Calculated properties

r2SCAN meta-GGA gives TaMo2 [P-3m1] an elastic shear modulus of 100 GPa and an E of 266 GPa. r2SCAN meta-GGA gives CaYRh4 intermetallic [F-43m] a formation energy per atom of -0.63 eV per atom. r2SCAN meta-GGA predicts that Zr3B4S [P-6m2] has a bulk modulus of 211 GPa. Boltzmann equation in PET-OMat, on a structure that the potential relaxed and DFT didn't gives cesium nickel chromium oxide (Cs2Ni2Cr3O12) [P213] (temperature: 300) a wave-like tunneling fraction of κL at 300 K from the Boltzmann transport equation with a machine learning potential of 42.53 %, a four-phonon scattering fraction for heat-carrying phonons at 300 K (BTE, MLIP) of 10.4 %, a cutoff MFP giving half of the total lattice thermal conductivity at 300 K by the BTE with a machine-learned force field of 26.1 nm, a lattice thermal conductivity κa at 300 K (Boltzmann transport, ML potential) of 1.01 W/m·K, a phononic thermal conductivity κph parallel to the crystallographic b axis at 300 K from the BTE with a machine learning potential (MLP) of 1.01 W/m·K and a phonon thermal conductivity along the c axis at 300 K from the BTE with an ML potential of 1.01 W/m·K. AMSET without the carriers' screening of phonons (r²SCAN's bands fitted to HSE06's, with spin-orbit coupling) predicts that Ca6CBi2 [Fm-3m] (temperature: 900, bands: hse06, carriers: holes, doping: 19) has a p-type Seebeck coefficient S (10¹⁹ cm⁻³, 900 K, AMSET) of 44 μV/K, an AMSET-calculated p-type power factor maximized over carrier concentration at 900 K of 9.5 μW/(cm K²), a (S²σ)_max for hole doping along the highest-PF axis (AMSET, T = 900 K) of 9.5 μW/(cm K²), a best-to-worst-axis S²σ ratio at 900 K from AMSET, at the hole concentration that maximises the best-axis S²σ of 1.0 and a maximum p-type thermoelectric figure of merit at 900 K (assumed κL) of 0.75. r2SCAN meta-GGA gives Ti3V2O6 [C2/m] a site magnetic moment (max.) of 2.04 μB, a μ_0M_s of 0.21 T, an absolute spin polarisation at the Fermi level of 98 % and an energy of the lowest non-ferromagnetic order relative to the ferromagnetic state of -77 meV per magnetic atom. r²SCAN+rVV10 predicts that the (001) surface plane of hexachlorobenzene (C6Cl6) has a specific surface energy of 0.12 J m-2. HSE06 hybrid DFT gives Ge2Sb2S7 [Fdd2] a calculated band gap of 3.24 eV. HSE06+D3 predicts that Na2Li2CaBi2 intermetallic [R-3m] has a volume of 24.1 A^3/atom. r²SCAN+rVV10 predicts that Bi2Sb2Te3 [R-3m] has a bulk modulus of 33 GPa. r2SCAN meta-GGA predicts that lead titanium tin oxide (Pb2TiSnO6) [R3] has a formation energy per atom of -2.05 eV per atom. r2SCAN meta-GGA predicts that cesium potassium palladium carbide (CsKPdC2) [C2/m] has a mass per unit volume of 3.77 g/cm^3, an E_compound − E_competing phases of 9 meV per atom and an E_coh per atom of 4.22 eV per atom. DD-RSH-CAM with spin-orbit coupling predicts that yttrium bismuth aluminum oxide (YBiAl2O6) [R3] has a calculated excess of the smallest direct bandgap over the fundamental bandgap at the DD-RSH-CAM level of 0.07 eV. r2SCAN meta-GGA gives iron aluminum silicide (Fe2AlSi3) [P21/c] a net magnetization of 0.00 μB/atom. r2SCAN meta-GGA predicts that the (10-14) surface plane of Y2Mg2Zn15 intermetallic [R-3m] has a specific surface energy of 1.14 J m-2. r²SCAN+rVV10 predicts that sodium lithium palladium hydride (Na3LiPd2H12) [P-4m2] has a mass per unit volume of 2.81 g/cm^3, an E_compound − E_competing phases of 24 meV per atom and an E_coh per atom of 2.57 eV per atom. Ziman's formula (on r²SCAN's electron-phonon coupling, with PBEsol's spin-orbit correction) gives TaPt2 intermetallic [Immm] (spin-orbit: if heavy) a r2SCAN phonon-limited temperature coefficient of resistivity α at 300 K with any correction for spin-orbit coupling of 0.350 % per K. r²SCAN+DMFT at 600 K with a fixed double counting gives CoPt3 intermetallic [Cmmm] (double counting: fixed, bands: r2scan, kelvin: 600) a resistivity change with the assumed scattering rate scaled by 0.1 of 43 %, a paramagnetic PF (DMFT, 600 K) of 7.4 μW/(cm K²) and a paramagnetic DMFT electronic thermal conductivity at 600 K of 57.8 W/m·K. r2SCAN meta-GGA predicts that Sc4AsSe3 [R-3m] has a mass per unit volume of 4.93 g/cm^3, an E_compound − E_competing phases of 23 meV per atom, an E_coh per atom of 5.10 eV per atom and a D(EF) of 0.47 per eV per atom. r2SCAN meta-GGA predicts that Sc2TiB4O [R-3m] (spin-orbit: if heavy) has a r2SCAN resistivity of a square wire of width 8 nm at 300 K, including any spin-orbit correction of 36.2 micro-ohm cm. r2SCAN meta-GGA predicts that KBaSnNbO6 [F-43m] has an ion-clamped dielectric constant (r²SCAN) of 4.49. r2SCAN meta-GGA gives chromium beryllium carbide (CrBeC2) [I-42d] a net magnetization of 0.00 μB/atom. r2SCAN meta-GGA gives tantalum zinc aluminum germanide (Ta2Zn3Al14Ge) [P4/nmm] an elastic shear modulus of 45 GPa and an E of 119 GPa. r2SCAN meta-GGA gives the (203) surface of GaSiSb [P41212] a specific surface energy of 0.88 J m-2.